DFT results

[HISS] V_O + 2 H near the amorphous SiO₂/amorphous InGaZnO₄ interface, model 2, d_int = 2.3 Å (in a-InGaZnO₄, from interface #1) (remark: one site in one model; the defect moves or rebonds away from this site; an unsure charge correction; a lower structure may be missing; the passivant doesn't stay bonded at the defect; its depth differs with its charge; not checked against measurements): E_reaction (passivation, H₂ reservoir) at EF = E_midgap of amorphous InGaZnO₄, negative for exothermic = -3.67 eV